DFT results

Within HSE06, the silicon-yttrium pair (Si_Al–Y_Al) in sapphire (Al2O3) (charge 0, spin 1/2, about C3 symmetry, nucleus: O with 1 Si at 1.71 Å and 3 Al at 1.90 to 2.11 Å, 1.71 Å from the atom with the most spin, mean of 3 alike) (remark: this charge is never the stable one; the sign means little, as η is near 1) is found to have a quadrupole coupling eQVzz/h of ¹⁷O of -3.32 MHz and a field-gradient asymmetry η of 0.91.